{"formula": "monoclinic TiTa₂N₃", "sg": "Cm", "xc": "DFT (r2SCAN)", "mean atomic volume [Å3/atom]": 10.4}
{"formula": "EuSnSeTe", "sg": "R-3m", "xc": "DFT (r2SCAN)", "formation energy per atom [eV/atom]": -1.22}
{"formula": "InAlGaP3", "sg": "Cc", "xc": "DFT (r2SCAN)", "static relative permittivity": 11.2}
{"formula": "K2BeO2", "sg": "I4/mmm", "xc": "BEEF-vdW", "compression modulus [GPa]": 29}
{"formula": "rhombohedral Hg₇Se₆Te", "sg": "R3m", "case": "at a pressure of 2 GPa", "xc": "Stillinger-Weber (force field)", "remark": "without LO-TO splitting", "highest Γ-point phonon frequency [1/cm]": 222}
{"formula": "LiNbO3-type TiMgO₃", "sg": "R3c", "xc": "DFT-PBEsol", "static relative permittivity": 23.6, "measured": "TiMgO3 (R-3): static permittivity 16.5 (ceramic, at microwave frequency, sintered at 1350 C, slow cooled)"}
{"formula": "triclinic Ga₂AlZn₉", "sg": "P-1", "xc": "PET-OMat-S (machine-learned potential)", "remark": "doubtful: it relaxed to a cell whose proportions differ from the given one's by over 8%", "vt (polycrystal) [km/s]": 1.302, "θD^el [K]": 173.4}
{"formula": "monoclinic Sr₆Sb₂AsBr₃", "sg": "C2/m", "xc": "DFT-PBEsol", "formation energy per atom [eV/atom]": -1.56}
{"formula": "orthorhombic Zr₃HfC₄", "sg": "Cmmm", "xc": "DFT-PBEsol", "formation energy per atom [eV/atom]": -0.95}
{"formula": "tetragonal PdPtHf₄", "sg": "P4/mmm", "xc": "PBEsol+SOC", "calculated electronic band gap [eV]": 0.00}
{"formula": "hexagonal SnBaTeO₆", "sg": "P-6c2", "case": "in the unit cell of BaGeTeO₆", "xc": "DD-r2SCANH", "calculated electronic band gap [eV]": 6.93}
{"formula": "rhombohedral VInO₂", "sg": "R-3m", "case": "[0001]–[1-100] shear strain: +4.5%", "xc": "PBEsol+DMFT", "calculated electronic band gap [eV]": 0.00}
{"formula": "trigonal AlSbSiSe", "sg": "P3m1", "xc": "MACE-MPA-0+D3(BJ) (machine-learned potential)", "compression modulus [GPa]": 24}
{"formula": "orthorhombic SnPb₂Se₃", "sg": "Imm2", "xc": "DFT-PBEsol", "remark": "without LO-TO splitting", "highest Γ-point phonon frequency [1/cm]": 126}
{"formula": "monoclinic Al₄S₄TeSe", "sg": "Cm", "xc": "DFT (LDA)", "mean atomic volume [Å3/atom]": 21.3}
{"formula": "monoclinic Zn₅BeSSe₅", "sg": "Pm", "xc": "MACE-MPA-0+D3(BJ) (machine-learned potential)", "Voigt–Reuss–Hill shear modulus [GPa]": 29.10, "VRH Young's modulus [GPa]": 76.46, "polycrystalline Poisson's ratio ν (Hill average)": 0.314, "speed of sound (longitudinal, polycrystalline) [km/s]": 4.644, "vt (polycrystal) [km/s]": 2.419, "θD^el [K]": 291.1}
{"formula": "tetragonal PtPdCaGe₂", "sg": "I-4m2", "xc": "HSE12s+SOC", "calculated electronic band gap [eV]": 0.00}
{"formula": "MgCdSnS3", "sg": "P3m1", "case": "+0.5% biaxial strain in the (11-20) plane", "xc": "hybrid DFT (HSE06)", "a-axis length [angstrom]": 3.891, "c-axis lattice parameter [angstrom]": 9.652, "mass density [g cm⁻³]": 4.635, "average nearest-neighbor distance ⟨dNN⟩ [angstrom]": 2.714, "minimum first-shell coordination distance d_min of Mg [angstrom]": 2.645, "longest center-to-vertex distance in the Mg coordination polyhedron [angstrom]": 2.685}
{"formula": "spinel Mg₂SiO₄", "case": "(001) in-plane biaxial strain of -2.4%", "xc": "MACE-MPA-0+D3(BJ) (machine-learned potential)", "energy relative to the unstrained structure [meV atom⁻¹]": 12.87, "direction-averaged in-plane stress σip (positive for tension) [GPa]": -9.520}
{"formula": "rhombohedral SnBaK₂I₆", "sg": "R3", "xc": "r2SCAN+D3(BJ)+SOC", "electron effective mass m* [mₑ]": 0.90}
{"formula": "HfAsSb", "sg": "P4/nmm", "xc": "DFT-PBEsol", "mean atomic volume [Å3/atom]": 21.4}
{"formula": "monoclinic Cd₂Ge₂AsP₃", "sg": "C2", "case": "-1% [100] uniaxial strain", "xc": "DFT (r2SCAN)", "mean atomic volume [Å3/atom]": 23.0}
{"formula": "orthorhombic AlGa₅N₄Sb₂", "sg": "Pmm2", "xc": "DFT-PBEsol", "average DOS within approximately ±0.4 eV of the Fermi level [states/eV per atom]": 0.143}
{"formula": "trigonal MoTiN₂", "sg": "P312", "xc": "PET-OMat-S (machine-learned potential)", "elastic stiffness coefficient c44 [GPa]": 212.7, "polycrystalline Poisson's ratio ν (Hill average)": 0.247, "speed of sound (longitudinal, polycrystalline) [km/s]": 8.671, "vt (polycrystal) [km/s]": 5.028, "θD^el [K]": 773.4}